{"formula": "TlTmS2", "sg": "R-3m", "xc": "r²SCAN", "remark": "4f levels left out", "computed band gap [eV]": 1.59}
{"formula": "Ba2Ca(BO3)2", "sg": "C2/m", "xc": "GGA-PBE", "computed band gap [eV]": 4.46}
{"formula": "Li3SrAlS4", "sg": "I222", "xc": "GGA-PBE", "computed band gap [eV]": 3.62}
{"formula": "Zr3N3Br2Cl", "sg": "C2/m", "xc": "HSE", "computed band gap [eV]": 2.46}